Simulation summary

- amorphous InGaZnO4, O atom (of a hydroxyl; neighbours Zn at 2.10 Å (which has 5 O), In at 2.12 Å (6 O), In at 2.25 Å (6 O); H at 0.975 Å; 0.98 Å from the defect) at interstitial H (charge -1; as a hydroxyl; nearest metals Zn at 2.1 Å, Ga at 2.4 Å, In at 2.5 Å, Zn at 2.6 Å and Zn at 2.7 Å): r2SCAN (remark: such values missed their lab check; a learned potential made the glass; metals trap two of the electrons, and in HSE06 such forms are almost never as stable as charge +1; includes a lasting rearrangement of the glass) nuclear quadrupole coupling constant C_Q of ¹⁷O -5.52 MHz, EFG asymmetry parameter η 0.67
- amorphous In-Ga-Zn-O (In:Ga:Zn = 2:1:1), O atom (bonded to 3 In and 1 Zn; to 1 In, 1 Ga and 1 Zn without the defect; 3.36 Å from the defect) at interstitial H (charge -1; as a hydroxyl; nearest metals Ga at 2.4 Å, Zn at 2.6 Å, Ga at 2.6 Å, Ga at 2.6 Å and In at 2.9 Å): LAK on r²SCAN geometries (remark: such values missed their lab check; a learned potential made the glass; the structure isn't a minimum in HSE06; metals trap two of the electrons, and in HSE06 such forms are almost never as stable as charge +1; includes a lasting rearrangement of the glass) nuclear quadrupole coupling constant C_Q of ¹⁷O -0.95 MHz
- amorphous In-Ga-Zn-O (In:Ga:Zn = 3:1:2), O atom (bonded to 1 In, 1 Ga and 1 Zn at 1.82 to 2.25 Å), quenched, defect-free, sample ID 4: HSE06 on r²SCAN geometries (remark: such values missed their lab check; a learned potential made the glass) nuclear quadrupole coupling constant C_Q of ¹⁷O 5.38 MHz
- amorphous In-Ga-Zn-O (In:Ga:Zn = 10:1:1), O atom (bonded to 2 In and 1 Zn at 1.91 to 2.04 Å), quenched, defect-free, sample ID 4: HSE06 on r²SCAN geometries (remark: such values missed their lab check; a learned potential made the glass) nuclear quadrupole coupling constant C_Q of ¹⁷O 4.86 MHz